Calculated properties

Crystal  Symmetry  Functional  Result  measured
BeLiRbTe₂  Cmme, orthorhombic  r2SCAN+rVV10  mass density 4.25 g/cm3; energy relative to competing phases -17 meV per atom; cohesive energy (E_coh) 3.22 eV per atom  -
Co₈NbHf₂Sc  R3m, rhombohedral  PBEsol  mass density 10.53 g/cm3; energy relative to competing phases 10 meV per atom; density of states at the Fermi level 1.30 per eV per atom  -
ZrCu4Al2  I4/mmm  r2SCAN  mass density 6.84 g/cm3; energy relative to competing phases 37 meV per atom; cohesive energy (E_coh) 4.38 eV per atom; density of states at the Fermi level 0.26 per eV per atom  -
CaO2  I4/mmm  r2SCAN  mass density 3.33 g/cm3; energy relative to competing phases 80 meV per atom; cohesive energy (E_coh) 4.67 eV per atom  density = 3.23 g/cm³
Ca2ZnSi2O7  P-421m  r2SCAN  mass density 3.42 g/cm3; energy relative to competing phases 8 meV per atom; cohesive energy (E_coh) 5.88 eV per atom  density = 3.4 g/cm³ (hardystonite)
BaSb₃O₆  R-3, rhombohedral  r2SCAN  mass density 5.78 g/cm3; energy relative to competing phases 267 meV per atom; cohesive energy (E_coh) 4.27 eV per atom; density of states at the Fermi level 0.28 per eV per atom  -
GaMnNi₂  Fm-3m, cubic  r2SCAN  mass density 8.37 g/cm3; energy relative to competing phases 11 meV per atom; cohesive energy (E_coh) 4.22 eV per atom; density of states at the Fermi level 0.81 per eV per atom  density = 8.09 g/cm³ (L21, powder, X-ray density from cell 5.835 A, X-ray diffraction)
Cs4P2Se9  C2/c  r2SCAN+rVV10  mass density 4.17 g/cm3; energy relative to competing phases -7 meV per atom; cohesive energy (E_coh) 3.14 eV per atom  -
In₂Zn₂O₅  Cm, monoclinic  r2SCAN  mass density 6.31 g/cm3; energy relative to competing phases 93 meV per atom; cohesive energy (E_coh) 4.10 eV per atom  -
Sn₃Ca₂O₈  P6₃mc, hexagonal  r2SCAN  mass density 5.08 g/cm3; energy relative to competing phases 81 meV per atom; cohesive energy (E_coh) 5.09 eV per atom  -
Hg₃SbBr₂Cl  Pm, monoclinic  r2SCAN+rVV10  mass density 6.71 g/cm3; energy relative to competing phases 83 meV per atom; cohesive energy (E_coh) 1.75 eV per atom  -
trimanganese silicide  I4/mmm, tetragonal  r2SCAN  mass density 6.66 g/cm3; energy relative to competing phases -31 meV per atom; cohesive energy (E_coh) 3.87 eV per atom; density of states at the Fermi level 0.40 per eV per atom  Mn3Si (low temperature form, Fm-3m): density = 6.71 g/cm³ (pycnometry)
Ba5NbN5  Pbcm  r2SCAN  mass density 5.77 g/cm3; energy relative to competing phases 2 meV per atom; cohesive energy (E_coh) 4.67 eV per atom  -
V₄TaH₄  I4/m, tetragonal  r2SCAN+rVV10  mass density 8.14 g/cm3; energy relative to competing phases 29 meV per atom; cohesive energy (E_coh) 4.39 eV per atom; density of states at the Fermi level 0.22 per eV per atom  -
PdSc₂  Fd-3m, cubic  r2SCAN+rVV10  mass density 5.47 g/cm3; energy relative to competing phases -51 meV per atom; cohesive energy (E_coh) 4.95 eV per atom; density of states at the Fermi level 0.72 per eV per atom  -
X1-lutetium orthosilicate  -  r2SCAN  mass density 7.83 g/cm3; energy relative to competing phases 19 meV per atom; cohesive energy (E_coh) 7.04 eV per atom  Lu2SiO5 (C2/c): density = 7.4 g/cm³ (Ce-activated scintillator)
InZnPt₆  P4/mmm, tetragonal  r2SCAN  mass density 18.11 g/cm3; energy relative to competing phases 5 meV per atom; cohesive energy (E_coh) 5.12 eV per atom; density of states at the Fermi level 0.80 per eV per atom  -
cadmium(II) hydroxide  P-3m1, trigonal  r2SCAN+D4  mass density 4.97 g/cm3; energy relative to competing phases -24 meV per atom  density = 4.79 g/cm³ (hexagonal)
BaBe3O4  P-62c  r2SCAN  mass density 4.39 g/cm3; energy relative to competing phases 9 meV per atom; cohesive energy (E_coh) 6.04 eV per atom  -
tantalum(V) oxide  C2, monoclinic  r2SCAN  mass density 9.34 g/cm3; energy relative to competing phases 413 meV per atom; cohesive energy (E_coh) 6.98 eV per atom  Ta2O5 (phase not stated): cohesive energy = 7.16 eV per atom (atomization enthalpy at 298 K, from measured heats, thermochemical cycle); Ta2O5 (rhombic): density = 8.2 g/cm³
α-PbO2-type SnO2  Pbcn  r2SCAN  mass density 7.02 g/cm3; energy relative to competing phases 17 meV per atom; cohesive energy (E_coh) 4.79 eV per atom  SnO2 (tetragonal, P42/mnm): density = 7 g/cm³, cohesive energy = 4.77 eV per atom (atomization enthalpy at 298 K, thermochemical cycle)
Al₃Sc₂  Fdd2, orthorhombic  r2SCAN  mass density 2.95 g/cm3; energy relative to competing phases 58 meV per atom; cohesive energy (E_coh) 4.22 eV per atom; density of states at the Fermi level 0.72 per eV per atom  -
monoclinic zinc molybdate  -  r2SCAN  mass density 5.72 g/cm3; energy relative to competing phases -26 meV per atom; cohesive energy (E_coh) 5.06 eV per atom  ZnMoO4 (P-1): density = 4.34 g/cm³
MoTa₃  Cmmm, orthorhombic  r2SCAN  mass density 15.28 g/cm3; energy relative to competing phases 68 meV per atom; cohesive energy (E_coh) 7.38 eV per atom; density of states at the Fermi level 0.98 per eV per atom  -